Computed values

## Al5O7(OH) (P63mc)
r²SCAN results
mean Bader basin volume V_Bader of Al: 3.2 Å^3
mean Bader basin volume V_Bader of O: 12.6 Å^3
mean Bader basin volume V_Bader of H: 1.4 Å^3

## KAgReCl6 (P-31c)
r2SCAN+rVV10 results
mean Bader basin volume V_Bader of K: 21.4 Å^3
mean Bader basin volume V_Bader of Ag: 20.2 Å^3
mean Bader basin volume V_Bader of Re: 13.4 Å^3
mean Bader basin volume V_Bader of Cl: 31.4 Å^3

## Sn4AsTeSe2 (P2/m)
r2SCAN+rVV10 results
mean Bader basin volume V_Bader of Sn: 23.5 Å^3
mean Bader basin volume V_Bader of As: 28.4 Å^3
mean Bader basin volume V_Bader of Te: 34.1 Å^3
mean Bader basin volume V_Bader of Se: 29.5 Å^3

## ScNi (Cmcm)
r²SCAN results
mean Bader basin volume V_Bader of Sc: 11.6 Å^3
mean Bader basin volume V_Bader of Ni: 21.1 Å^3

## ZnInAl (Pm)
r²SCAN results
mean Bader basin volume V_Bader of Zn: 20.0 Å^3
mean Bader basin volume V_Bader of In: 26.5 Å^3
mean Bader basin volume V_Bader of Al: 14.1 Å^3

## C14H12CdN8S2 (P-1)
r2SCAN+rVV10 results
mean Bader basin volume V_Bader of Cd: 15.6 Å^3
mean Bader basin volume V_Bader of C: 9.4 Å^3
mean Bader basin volume V_Bader of N: 16.0 Å^3
mean Bader basin volume V_Bader of H: 6.3 Å^3
mean Bader basin volume V_Bader of S: 30.3 Å^3

## Zr2GaP (Cmcm)
r²SCAN results
mean Bader basin volume V_Bader of Zr: 14.9 Å^3
mean Bader basin volume V_Bader of Ga: 21.6 Å^3
mean Bader basin volume V_Bader of P: 24.4 Å^3

## Ta2Nb5Mo4 (C2/m)
r²SCAN results
mean Bader basin volume V_Bader of Ta: 16.6 Å^3
mean Bader basin volume V_Bader of Nb: 16.1 Å^3
mean Bader basin volume V_Bader of Mo: 18.4 Å^3

## C14H12BBrN2O2 (C2/m)
r2SCAN+rVV10 results
mean Bader basin volume V_Bader of C: 10.7 Å^3
mean Bader basin volume V_Bader of H: 5.8 Å^3
mean Bader basin volume V_Bader of B: 2.2 Å^3
mean Bader basin volume V_Bader of O: 19.0 Å^3
mean Bader basin volume V_Bader of N: 14.2 Å^3
mean Bader basin volume V_Bader of Br: 35.6 Å^3

## La3Zn4In2 (C2/m)
r²SCAN results
mean Bader basin volume V_Bader of La: 24.6 Å^3
mean Bader basin volume V_Bader of Zn: 22.8 Å^3
mean Bader basin volume V_Bader of In: 29.9 Å^3

## C8H8N2O3 (P-1)
r2SCAN+rVV10 results
mean Bader basin volume V_Bader of C: 9.2 Å^3
mean Bader basin volume V_Bader of H: 4.2 Å^3
mean Bader basin volume V_Bader of O: 18.1 Å^3
mean Bader basin volume V_Bader of N: 13.3 Å^3

## nido-hexaborane (B6H10) (Cmc21)
r2SCAN+rVV10 results
mean Bader basin volume V_Bader of B: 6.3 Å^3
mean Bader basin volume V_Bader of H: 10.1 Å^3

## Pr8C8Cl5 (P21/c)
r²SCAN results
mean Bader basin volume V_Bader of Pr: 21.1 Å^3
mean Bader basin volume V_Bader of C: 15.4 Å^3
mean Bader basin volume V_Bader of Cl: 28.8 Å^3

## CaReN3 (C2/c)
r²SCAN results
mean Bader basin volume V_Bader of Ca: 12.5 Å^3
mean Bader basin volume V_Bader of Re: 13.0 Å^3
mean Bader basin volume V_Bader of N: 17.3 Å^3

## Tc3P (I-42m)
r²SCAN results
mean Bader basin volume V_Bader of Tc: 13.8 Å^3
mean Bader basin volume V_Bader of P: 12.9 Å^3

## Y4ScIn (P21/m)
r²SCAN results
mean Bader basin volume V_Bader of Y: 26.1 Å^3
mean Bader basin volume V_Bader of Sc: 30.0 Å^3
mean Bader basin volume V_Bader of In: 44.4 Å^3

## NiIn6 (P4/mmm)
r²SCAN results
mean Bader basin volume V_Bader of Ni: 16.0 Å^3
mean Bader basin volume V_Bader of In: 24.6 Å^3

## YZrP2 (P4/mmm)
r²SCAN results
mean Bader basin volume V_Bader of Y: 14.0 Å^3
mean Bader basin volume V_Bader of Zr: 14.6 Å^3
mean Bader basin volume V_Bader of P: 26.6 Å^3

## Zr20Sn13 (P2/m)
r²SCAN results
mean Bader basin volume V_Bader of Zr: 18.1 Å^3
mean Bader basin volume V_Bader of Sn: 29.9 Å^3

## ZnGa2Al3 (P-1)
r²SCAN results
mean Bader basin volume V_Bader of Zn: 16.2 Å^3
mean Bader basin volume V_Bader of Ga: 18.7 Å^3
mean Bader basin volume V_Bader of Al: 14.4 Å^3

## Rb6MoP4 (P63mc)
r2SCAN+rVV10 results
mean Bader basin volume V_Bader of Rb: 30.2 Å^3
mean Bader basin volume V_Bader of Mo: 17.1 Å^3
mean Bader basin volume V_Bader of P: 41.9 Å^3

## V4SiTe4 (Pbam)
r2SCAN+rVV10 results
mean Bader basin volume V_Bader of V: 10.9 Å^3
mean Bader basin volume V_Bader of Si: 14.6 Å^3
mean Bader basin volume V_Bader of Te: 37.6 Å^3

## niobium(III) bromide (NbBr3) (P-1)
r2SCAN+rVV10 results
mean Bader basin volume V_Bader of Nb: 14.2 Å^3
mean Bader basin volume V_Bader of Br: 31.6 Å^3

## BaNiIn (C2/m)
r²SCAN results
mean Bader basin volume V_Bader of Ba: 30.0 Å^3
mean Bader basin volume V_Bader of Ni: 20.3 Å^3
mean Bader basin volume V_Bader of In: 33.8 Å^3

## MnZn5 (Cm)
r²SCAN results
mean Bader basin volume V_Bader of Mn: 13.1 Å^3
mean Bader basin volume V_Bader of Zn: 14.3 Å^3

## Ba2CeReO6 (C2/m)
r2SCAN+U results
mean Bader basin volume V_Bader of Ba: 23.1 Å^3
mean Bader basin volume V_Bader of Ce: 15.3 Å^3
mean Bader basin volume V_Bader of Re: 10.9 Å^3
mean Bader basin volume V_Bader of O: 13.4 Å^3

## CsCu4Se3 (P4/mmm)
r²SCAN results
mean Bader basin volume V_Bader of Cs: 34.4 Å^3
mean Bader basin volume V_Bader of Cu: 13.8 Å^3
mean Bader basin volume V_Bader of Se: 26.5 Å^3

## MnPd6Cu2 (C2/m)
r²SCAN results
mean Bader basin volume V_Bader of Mn: 10.5 Å^3
mean Bader basin volume V_Bader of Pd: 16.0 Å^3
mean Bader basin volume V_Bader of Cu: 11.5 Å^3

## Tl2Ga2Te3 (C2/m)
r2SCAN+rVV10 results
mean Bader basin volume V_Bader of Tl: 32.3 Å^3
mean Bader basin volume V_Bader of Ga: 19.8 Å^3
mean Bader basin volume V_Bader of Te: 41.1 Å^3

## KLi2CeSb2 (P-3m1)
r2SCAN+rVV10 results
mean Bader basin volume V_Bader of K: 23.6 Å^3
mean Bader basin volume V_Bader of Li: 4.3 Å^3
mean Bader basin volume V_Bader of Ce: 24.0 Å^3
mean Bader basin volume V_Bader of Sb: 57.0 Å^3

## La2RhZn3 (Pmm2)
r²SCAN results
mean Bader basin volume V_Bader of La: 23.2 Å^3
mean Bader basin volume V_Bader of Rh: 24.9 Å^3
mean Bader basin volume V_Bader of Zn: 21.2 Å^3

## NdRh3B (Pm-3m)
r²SCAN results
mean Bader basin volume V_Bader of Nd: 16.6 Å^3
mean Bader basin volume V_Bader of Rh: 17.4 Å^3
mean Bader basin volume V_Bader of B: 6.9 Å^3